formula  space group  case  functional  remark  result
RuLi2Na2O4  No. 12  -  DFT-r2SCAN  not the ground state  lattice constant a 10.62 Å; lattice constant b 3.176 Å; lattice constant c 7.533 Å
Ni5Pt3  No. 12  platinum-site palladium (Pd_Pt) (site 2 of 2), 1 of 9 replaced  DFT-PBEsol  -  lattice constant a 11.04 Å; lattice constant b 2.638 Å; lattice constant c 8.673 Å; mean distance from the doped site to its 12 nearest neighbours 2.648 Å; change in volume per atom -0.225 %
Ga6PAs4Sb  Pmm2  Si substituting for As (site 3 of 4), 1 in 8  DFT-r2SCAN  -  lattice constant a 3.991 Å; lattice constant b 4.038 Å; lattice constant c 17.29 Å; mean distance from the doped site to its 4 nearest neighbours 2.399 Å; change in volume per atom -0.187 %
Ge2Si  No. 164  -  DFT-r2SCAN  -  lattice constant a 3.953 Å; lattice constant c 19.34 Å
3C-silver  -  substitutional rhenium impurity (Re_Ag), 1 of 27 replaced  DFT-r2SCAN  -  lattice constant a 4.099 Å; mean distance from the doped site to its 12 nearest neighbours 2.884 Å; change in volume per atom -0.268 %
Ba3RuSb2O6  P-3m1  -  DFT-r2SCAN  -  lattice constant a 5.814 Å; lattice constant c 6.996 Å; density 6.913 g/cm³; mean distance to the nearest neighbour 2.232 Å; mean distance from Ba to its 6 nearest neighbours 2.839 Å
dicalcium manganate  No. 64  -  DFT-r2SCAN  not the ground state  lattice constant a 12.10 Å; lattice constant b 5.179 Å; lattice constant c 5.180 Å
Hf3Te2  No. 139  hafnium-site titanium (Ti_Hf) (10-fold site), 3.7% Ti-doped  r2SCAN+D3(BJ)  -  lattice constant a 3.676 Å; lattice constant c 18.16 Å; mean distance from the doped site to its 10 nearest neighbours 3.056 Å; change in volume per atom -0.559 %
ordered HfTa0.5Nb1.5N3  No. 156  hafnium-site lead (Pb_Hf) (site 1 of 2), 1 of 8 replaced  DFT-r2SCAN  -  lattice constant a 3.029 Å; lattice constant c 16.78 Å; mean distance from the doped site to its 6 nearest neighbours 2.416 Å; change in volume per atom 1.530 %
BiCu2LaO2Se2  No. 99  -  DFT-r2SCAN  -  lattice constant a 3.994 Å; lattice constant c 8.897 Å
Ga4In2Te5Se  No. 8  -  HSE06+D3  -  lattice constant a 17.86 Å; lattice constant b 4.110 Å; lattice constant c 10.67 Å; density 5.361 g/cm³; mean distance to the nearest neighbour 2.607 Å; β of the conventional cell 104.2 °
NiZn11Ag15Au6  No. 8  -  DFT-r2SCAN  -  lattice constant a 9.166 Å; lattice constant b 12.13 Å; lattice constant c 9.704 Å
antimony phosphide  No. 2  -  rVV10  -  lattice constant a 3.252 Å; lattice constant b 5.648 Å; lattice constant c 6.259 Å
ordered Mo0.5W0.5O3  No. 99  -  DFT-r2SCAN  -  lattice constant a 5.295 Å; lattice constant c 4.014 Å
Zr2HfC3  No. 139  -  DFT-r2SCAN  -  lattice constant a 3.315 Å; lattice constant c 14.06 Å
Ir4Ta3ZrSi4  No. 6  tantalum-site manganese (Mn_Ta) (next to 6 Ir, 5 Si and 4 Ta), 1 of 6 replaced  DFT-r2SCAN  -  lattice constant a 6.410 Å; lattice constant b 3.840 Å; lattice constant c 7.290 Å; mean distance from the doped site to its 15 nearest neighbours 2.953 Å; change in volume per atom -0.187 %
Th2N2Se  No. 164  selenium-site antimony (Sb_Se), 1 of 6 replaced  DFT-r2SCAN  -  lattice constant a 4.044 Å; lattice constant c 7.305 Å; mean distance from the doped site to its 12 nearest neighbours 3.450 Å; change in volume per atom 1.725 %
MnYb2Se4  No. 141  manganese-site bismuth (Bi_Mn), 1 of 4 replaced  DFT-PBEsol  -  lattice constant a 8.088 Å; lattice constant c 11.34 Å; mean distance from the doped site to its 4 nearest neighbours 2.733 Å; change in volume per atom 3.960 %
Fe5V4Nb  No. 123  -  DFT-r2SCAN  doubtful  lattice constant a 2.945 Å; lattice constant c 15.07 Å
Fe2Pt5Ni3  P4/mmm  Cu substituting for Ni (site 1 of 2), 8.33% Cu  DFT-r2SCAN  -  lattice constant a 2.720 Å; lattice constant c 18.19 Å; mean distance from the doped site to its 12 nearest neighbours 2.665 Å; change in volume per atom 0.139 %
VTaHfC2  No. 160  -  DFT-r2SCAN  -  lattice constant a 3.129 Å; lattice constant c 22.09 Å
HfPt3La2Ge4  No. 115  platinum-site aluminum (Al_Pt) (4-fold site), 16.7% Al-doped  DFT-r2SCAN  -  lattice constant a 4.352 Å; lattice constant c 10.81 Å; mean distance from the doped site to its 4 nearest neighbours 2.717 Å; change in volume per atom 1.118 %
K2NiF4-type dicalcium silicate  No. 139  calcium-site palladium (Pd_Ca), 1 of 10 replaced  DFT-r2SCAN  -  lattice constant a 3.551 Å; lattice constant c 11.76 Å; mean distance from the doped site to its 9 nearest neighbours 2.524 Å; change in volume per atom -0.392 %
Ti4Ru5Ga  P4/mmm  -  DFT-r2SCAN  -  lattice constant a 3.064 Å; lattice constant c 15.16 Å; density 8.941 g/cm³; mean distance to the nearest neighbour 2.624 Å; shortest distance between two atoms 2.603 Å
SnHgCu2SeTe3  No. 8  -  DFT-r2SCAN  -  lattice constant a 8.715 Å; lattice constant b 8.721 Å; lattice constant c 7.452 Å; density 6.534 g/cm³; mean distance to the nearest neighbour 2.549 Å; mean distance from Se to its 4 nearest neighbours 2.555 Å
Sn2InAg5  No. 139  indium-site silicon (Si_In), 1 of 4 replaced  DFT-r2SCAN  -  lattice constant a 6.052 Å; lattice constant c 8.599 Å; mean distance from the doped site to its 12 nearest neighbours 2.980 Å; change in volume per atom -1.017 %
Cd3Zn2Se2Te3  Cm  Hg substituting for Cd (next to 4 Se), 1 in 9  DFT-r2SCAN  -  lattice constant a 7.606 Å; lattice constant b 4.391 Å; lattice constant c 18.13 Å; mean distance from the doped site to its 4 nearest neighbours 2.689 Å; change in volume per atom 0.167 %
PtCo4Rh2  No. 160  -  DFT-PBEsol  -  lattice constant a 2.611 Å; lattice constant c 43.67 Å; density 12.30 g/cm³; mean distance to the nearest neighbour 2.489 Å; shortest distance between two atoms 2.412 Å
MoNbSe3Te  No. 164  tellurium-site chlorine (Cl_Te), 1 of 6 replaced  r2SCAN+rVV10  -  lattice constant a 3.417 Å; lattice constant c 26.60 Å; mean distance from the doped site to its 3 nearest neighbours 2.520 Å; change in volume per atom -1.239 %
Ta5Ba2O9  No. 123  oxygen-site nitrogen (N_O) (site 1 of 4), 1 of 18 replaced  DFT-r2SCAN  -  lattice constant a 4.170 Å; lattice constant c 12.25 Å; mean distance from the doped site to its 4 nearest neighbours 2.056 Å; change in volume per atom -0.019 %
ScUS3  No. 63  scandium-site yttrium (Y_Sc), 1 of 6 replaced  DFT-PBEsol  -  lattice constant a 3.637 Å; lattice constant b 12.10 Å; lattice constant c 9.170 Å; mean distance from the doped site to its 6 nearest neighbours 2.644 Å; change in volume per atom 2.629 %
Zn2MgS3  No. 157  sulfur-site chlorine (Cl_S) (next to 4 Zn), 1 of 18 replaced  DFT-r2SCAN  -  lattice constant a 6.755 Å; lattice constant c 6.352 Å; mean distance from the doped site to its 4 nearest neighbours 2.556 Å; change in volume per atom 1.745 %